DFT-PBEsol gives Bi/H/Si(100)-(2×1) (single Bi adatom, one H per dimer atom) (non-reacted adsorption configuration) (remark: the same calculation in r2SCAN+rVV10 missed its lab check; rests on an intact structure that is metastable against reacting with the surface) an energy gain on adsorption of an isolated atom, E(slab) + E(free atom) − E(adatom/slab) of 0.43 eV.
DFT-PBEsol predicts that a single Pt atom adsorbed on TiN(111) with a monolayer of NH in the positions the next N layer would occupy (non-reacted adsorption configuration) (remark: the same calculation in r2SCAN+rVV10 missed its lab check; rests on an intact structure that is metastable against reacting with the surface; the program warned about an electronic state; an idealized termination) has an energy gain on adsorption of an isolated atom, E(slab) + E(free atom) − E(adatom/slab) of 2.65 eV.